DFT results

HSE06 hybrid DFT gives tetragonal Al₂InNi₃ in No. 123 (remark: doubtful: it includes the strain energy of another functional's geometry) an enthalpy of formation of -0.55 eV atom⁻¹.
r2SCAN meta-GGA predicts that monoclinic Ag₂SiS₃ in No. 14 has an enthalpy of formation of -0.48 eV atom⁻¹.
DFT (PBEsol) gives monoclinic Zn₅Mg₃O₈ in No. 6 an enthalpy of formation of -1.94 eV atom⁻¹.
BEEF-vdW predicts that YZnSbO in P4/nmm (remark: doubtful: it includes the strain energy of another functional's geometry) has an enthalpy of formation of -1.69 eV atom⁻¹.
DFT (PBEsol) gives monoclinic Sn₂BaO₃ in No. 15 an enthalpy of formation of -1.87 eV atom⁻¹.
r²SCAN-L predicts that monoclinic CuSrBaSi₂O₇ in No. 4 (remark: doubtful: it includes the strain energy of another functional's geometry) has an enthalpy of formation of -2.70 eV atom⁻¹.
r2SCAN meta-GGA predicts that orthorhombic CuAu₂Ag₄ in No. 71 has an enthalpy of formation of -0.01 eV atom⁻¹.
DFT (PBEsol) gives ullmannite-type BiIrS an enthalpy of formation of -0.32 eV atom⁻¹.
DFT (PBEsol) predicts that hexagonal ZnSc₆Sb₂ in No. 189 has an enthalpy of formation of -0.61 eV atom⁻¹.
r²SCAN+D3(BJ)-ATM+SOC gives monoclinic In₃Ag₈ in No. 12 (remark: doubtful: it includes the strain energy of another functional's geometry) an enthalpy of formation of -0.05 eV atom⁻¹.
rev-vdW-DF2 predicts that triclinic Pt₂Ti₂Se₃STe₄ in No. 1 (remark: doubtful: it relaxed to a cell whose proportions differ from the given one's by over 8%) has an enthalpy of formation of -0.69 eV atom⁻¹.
r2SCAN meta-GGA predicts that orthorhombic AuRhSr₃Ba in No. 25 has an enthalpy of formation of -0.38 eV atom⁻¹.
rev-vdW-DF2 gives orthorhombic Al₂CuIr in No. 67 (remark: doubtful: it includes the strain energy of another functional's geometry) an enthalpy of formation of -0.63 eV atom⁻¹.
r2SCAN meta-GGA predicts that monoclinic Ga₄InAs₅ in No. 8 has an enthalpy of formation of -0.43 eV atom⁻¹.
DFT (PBEsol) gives monoclinic Ga₂Al₂InP₃As₂ in No. 8 an enthalpy of formation of -0.38 eV atom⁻¹.
Experiment gives TiO2 (phase not stated) a formation enthalpy of -944 kJ/mol (298 K). WC gives ramsdellite TiO2 in Pnma (remark: doubtful: it includes the strain energy of another functional's geometry) an enthalpy of formation of -3.09 eV atom⁻¹.
OFR2 gives orthorhombic NbY₃O₇ in No. 20 an enthalpy of formation of -3.49 eV atom⁻¹.
MS-PBEl predicts that monoclinic V₃SeS₃ in No. 8 (remark: doubtful: it includes the strain energy of another functional's geometry) has an enthalpy of formation of -0.99 eV atom⁻¹.
r2SCAN meta-GGA gives tetragonal Al₁₀Co₂NiTi in No. 139 an enthalpy of formation of -0.34 eV atom⁻¹.
DFT (PBEsol) predicts that Rh2AgSn2 in P4/mbm has an enthalpy of formation of -0.35 eV atom⁻¹.
DFT (PBEsol) predicts that triclinic Ag₃CuGe₂S₆ in No. 1 has an enthalpy of formation of -0.25 eV atom⁻¹.
PBEsol+D3 predicts that trigonal Mg₂SrSb₂O₈ in No. 147 (remark: doubtful: it includes the strain energy of another functional's geometry) has an enthalpy of formation of -2.02 eV atom⁻¹.
r2SCAN meta-GGA gives monoclinic GaAl₃As₃Sb in No. 8 an enthalpy of formation of -0.47 eV atom⁻¹.
HSE06 hybrid DFT gives rhombohedral ZnYAsO in No. 166 an enthalpy of formation of -1.97 eV atom⁻¹.
PET-OMat-S (machine-learned potential) gives orthorhombic Co₄Ta₂HfGe₂Si₂ in No. 71 an enthalpy of formation of -0.59 eV atom⁻¹.
DFT (PBEsol) gives tetragonal Cu₃AgRhNi in No. 139 an enthalpy of formation of 0.12 eV atom⁻¹.
SevenNet-0 (machine-learned potential) predicts that cubic CoFeMnTi in No. 216 has an enthalpy of formation of -0.25 eV atom⁻¹.
optB86b-vdW predicts that rhombohedral Sc₂AsS in No. 166 (remark: doubtful: it includes the strain energy of another functional's geometry) has an enthalpy of formation of -1.77 eV atom⁻¹.
r²SCAN+rVV10 predicts that SrPb2Te3 in P-3m1 (remark: doubtful: it includes the strain energy of another functional's geometry) has an enthalpy of formation of -0.99 eV atom⁻¹.
AM05 gives tetragonal Hg₄CdTe₅ in No. 82 an enthalpy of formation of -0.21 eV atom⁻¹.
SevenNet-0 (machine-learned potential) predicts that BaMn2Ge2 in I4/mmm (remark: doubtful: it relaxed to a cell whose proportions differ from the given one's by over 8%) has an enthalpy of formation of -0.28 eV atom⁻¹.
PET-OMAD-S+D3(BJ) (machine-learned potential) predicts that monoclinic Ca₄Mg₂As₂BiSb in No. 8 has an enthalpy of formation of -0.98 eV atom⁻¹.